1. AgBTeSe (I212121): optB88-vdW (remark: doubtful: it includes the strain energy of another functional's geometry) energy of mixing from AgBSe2 and AgBTe2 in the I-42d structure 5.147 meV/atom